r2SCAN+SOC predicts that a neutral F interstitial in Zr3TiTe8 (C2/m) (24-atom cell, from the pure elements) (remark: doubtful: it includes the strain energy of another functional's geometry) has an energy of formation of -2.04 eV. DFT-PBEsol gives HfSn2Se6 (P-3m1) a calculated widest band gap in the vicinity of the Fermi level of 0.443 eV and a calculated E_gap (HOMO-LUMO) of 0.443 eV. DFT-r2SCAN predicts that Ru2Nb2C3 (P-1) has an atomic volume of 11.9 Å3/atom. DFT-r2SCAN gives a (10-10)-oriented surface of La3Pt2NiIn3 (P-62m) (13.1 Å film) a nearest-neighbor distance averaged over all atoms of 2.864 Å, a distance between the top and bottom atomic planes of the slab of 11.72 Å and a closest atom–atom distance of 2.679 Å. DFT-PBEsol predicts that a (100)-oriented surface of Sc5AsSe4 (Immm) (7.6 Å film) has a nearest-neighbor distance averaged over all atoms of 2.626 Å, a distance between the top and bottom atomic planes of the slab of 6.168 Å and a closest atom–atom distance of 2.548 Å. DFT-PBEsol gives Ag on the Zn site (site 3 of 3) in La2CuZn4Ga3 (C222) (1 in 12) a DOS within ~0.4 eV of E_F of 0.458 states/eV per atom. DFT-HSE06 predicts that the (001) surface of ScHf4N4 (I4/m) (4.5 Å film) has a DOS within ~0.2 eV of E_F of 0.330 states/eV per atom. PBE0-1/3 predicts that InMn2GaO6 (R3) (remark: doubtful) has a calculated widest band gap in the vicinity of the Fermi level of 2.845 eV. WC gives a (100)-oriented surface of CdZn4Te5 (I-4) (14.6 Å film) a CBM depth below vacuum of 4.07 eV. DFT-r2SCAN predicts that a (110)-oriented surface of Nb4Mo3Cr (P4/mmm) (6.7 Å film) has a maximum local spin moment of 2.865 Bohr magnetons. PBEsol+DMFT gives the neutral Mn self-interstitial in MnIn2SnO6 (R3) (40-atom cell) a maximum dynamically screened moment of a d shell in the paramagnetic state of 4.833 Bohr magnetons and a largest instantaneous d-shell moment m_inst of 4.850 Bohr magnetons. r2SCAN+rVV10 predicts that vanadium on the Hf site (site 2 of 3) in Hf3ZrS7Se (Pm) (1 in 6) has a net magnetic moment of the simulation cell (spin only) of 1.044 Bohr magnetons and a maximum local spin moment of 1.259 Bohr magnetons. PBEsol+D3(BJ) predicts that SnTeS4 (Pmn21) has a calculated E_gap of 0.60 eV. DFT-r2SCAN predicts that Ca on the Mg site in MgZn2S2Te (Imm2) (1 in 5) has an a-axis lattice constant of 4.036 Å, a unit cell dimension b of 4.131 Å, a c of 17.26 Å, an avg. dopant–NN distance (4 neighbors) of 2.809 Å and a volume change per atom of 1.849 %. PBEsol+D3(BJ) predicts that a neutral Sr antisite on the Ba site in Ba2SrNBi (P4/mmm) (30-atom cell, from the pure elements) (remark: doubtful: it includes the strain energy of another functional's geometry) has an energy of formation of -0.03 eV. HSE06+D3(BJ) gives TiSn4S7Se3 (P3m1) (remark: doubtful: it includes the strain energy of another functional's geometry) an enthalpy of formation of -0.70 eV per atom. PBEsol+D3 gives CsCd2BO3Cl2 (R32) a single-crystal elastic constant C33 of 17.12 GPa, a single-crystal elastic constant C44 of 3.13 GPa, a max. Γ phonon freq. (computed cell) of 1242 1/cm, a polycrystalline Poisson's ratio ν (Hill average) of 0.368, a v_L (polycrystal) of 3.109 km s⁻¹ and a v_t (polycrystal) of 1.419 km s⁻¹. DFT-HSE06 gives a (001)-oriented surface of RuO2 (C2/m) (10.8 Å film) a calculated E_gap of 0.00 eV. As measured, bulk RuO2 (phase not stated) has a band gap of 0 eV (metallic, no gap). DFT-r2SCAN gives Sr substituting for Ba in BaCu4O4 (P4/nbm) (1 in 4) an a-axis lattice constant of 6.324 Å, a c of 6.477 Å, an avg. dopant–NN distance (8 neighbors) of 2.636 Å and a volume change per atom of -2.833 %. DFT-r2SCAN gives a neutral N interstitial in MgLaPt (P31m) (27-atom cell) a DOS within ~0.4 eV of E_F of 0.620 states/eV per atom. DD-r2SCANH predicts that Tl2PbZrS4 (C2/c) has a calculated widest band gap in the vicinity of the Fermi level of 1.700 eV and a calculated E_gap (HOMO-LUMO) of 1.700 eV. r2SCAN+D3(BJ) gives a neutral As antisite on the Ga site (next to 2 As and 2 P) in Ga3PAs2 (C2221) (24-atom cell) a calculated E_gap (HOMO-LUMO) of 0.000 eV. HSE06+D3(BJ) gives Nb on the Ta site in Ta2CSb2 (R-3m) (1 in 14) a substitution energy of -0.15 eV. r2SCAN+D3(BJ) predicts that Ti2Sn3S6Se4 (P-1) has a DOS within ~0.4 eV of E_F of 0.149 states/eV per atom. PBEsol+SOC predicts that a (001)-oriented surface of CeSF (P4/nmm) (13.8 Å film) has a specific surface energy of 0.59 J/m^2. vdW-DF2 predicts that an ultrathin sheet of Ge2ZrF8 (C2/m) (2 layers) has an ionization potential of 7.73 eV. DFT-r2SCAN predicts that Sr4SnSiO8 (F222) has an average electron effective mass of 0.46 mₑ. r2SCAN+D3(BJ) predicts that the neutral vanadium self-interstitial in NbVI6 (P-31m) (24-atom cell) has a largest displacement magnitude among host-lattice atoms of 0.126 Å. DFT-HSE06 gives the neutral Cu self-interstitial in CuHgInTe3 (Cm) (36-atom cell, from the pure elements) (remark: doubtful: it includes the strain energy of another functional's geometry) an energy of formation of 1.42 eV. LC-ωPBE gives Mg on the Si site in CuSiO3 (Pmma) (1 in 8) (remark: not the ground state) a calculated E_gap (HOMO-LUMO) of 6.089 eV, a net magnetic moment of the simulation cell (spin only) of 6 Bohr magnetons and a maximum local spin moment of 0.775 Bohr magnetons. r2SCAN+D4 gives a neutral F vacancy (5-fold site) in Fr2CuF5 (P4/mmm) (32-atom cell, from the pure elements) (remark: doubtful: it includes the strain energy of another functional's geometry) an energy of formation of 1.56 eV. MVS gives fcc Rh a DOS within ~0.4 eV of E_F of 1.483 states/eV per atom.